formula  space group  case  theory  remark  calculated E_g [eV]
Cd₂Al₂SiGeO₈F₂  C2, monoclinic  uniaxial strain ε = -1.6% along [010]  DSH  -  6.30
Nb₂AgO₆  P1̄, triclinic  -  LDA  doubtful: a missing or small moment may come from starting with too little spin, or none  0.00
HfSn₂SSe₅  P3m1, trigonal  uniaxial strain ε = +0.75% along [11̄00]  TASK  -  1.40
MnPd₅As  P4/mmm, tetragonal  -2% isotropic strain within the (001) plane  v2-sregTM  not the ground state  0.00
LiTaS₃  Pnma, orthorhombic  +3% (010) biaxial strain, out-of-plane dimension fixed  CAM-B3LYP  -  4.57
Ca₂Co₂N₃  C2/m, monoclinic  -  HSE06  -  0.00
Sr3Bi2O4Te2  R-3m  -  r2SCAN+D3(BJ)  -  1.04
HfFeRhIn  F4̄3m, cubic  same cell size and shape as HfFeRhAl  r2SCAN  -  0.00
MgCd₃Zn₂Se₆  Cm, monoclinic  -1.5% isotropic strain within the (001) plane  sX-LDA  -  1.69
InBiV₂O₈  I4̄, tetragonal  -  M06-SX  -  3.29
ordered In₀.₇₅Al₀.₂₅B₂  P6/mmm, hexagonal  -  LDA  -  0.00
C12H32N2S9  C2  -  optB88-vdW  -  1.97
ordered Sc₀.₂₅Al₀.₇₅N  P4̄3m, cubic  -  HSE06  -  4.49
MgAl2PbO6  R3  on the lattice of MgAl2GeO6  r2SCAN  -  2.18
ZrAgSi₂  P4/nmm, tetragonal  -  HSE06  -  0.00
Ba2Ru2AsPF2  Imma  +4.5% shear strain between [100] and [001]  vdW-DF3-opt2  -  0.00
AgInGa5  P4/mmm  +2.4% biaxial strain in the (110) plane  HSE06  -  0.00
Zr₆CrSb₂  P6̄2m, hexagonal  uniaxial strain ε = -0.5% along [11̄00]  PBEsol  -  0.00
Li₂Ga₂Se₃Te  C2, monoclinic  -  RS-DDH  -  3.06
CoPtBr₆  C2/m, monoclinic  without spin polarization  LDA  -  0.00
SnReTe4  C2/m  -  r2SCAN+rVV10  -  0.00
CoPt3Ni2Si3  Imm2  +1.5% uniaxial strain along [001]  HISS  -  0.00
delafossite LaCuO2  R-3m  -1.5% biaxial strain in the (11-20) plane  vdW-DF  -  2.72
Mg₃Zn₃S₄Te₂  P3m1, trigonal  -  LC-ωPBE  -  5.85
Sn₂Ge₄SeTe₅  C2/m, monoclinic  -  TASK  -  0.00
Hf₄PbSe₈Te₂  P3m1, trigonal  -  r2SCAN+rVV10  -  0.00
Ti₃Ru₃IrPt₂Sn₃  Imm2, orthorhombic  uniaxial strain ε = +0.75% along [100]  r2SCAN  -  0.00
Pb5S2Se2Te  C2/m  -  HSE06  -  0.86
Al2Zr2TeSe  P4mm  +2% biaxial strain in the (110) plane, other dimensions held  revTPSS  -  0.00
Ta₆CrMo₅  Immm, orthorhombic  +1.5% isotropic strain within the (010) plane  HSE06  -  0.00
Cu₃Co₄Ni₅  Pmm2, orthorhombic  under 20 GPa pressure  r2SCAN  -  0.00
CaCdAl4Ge2  R-3m  -  r2SCAN  -  0.00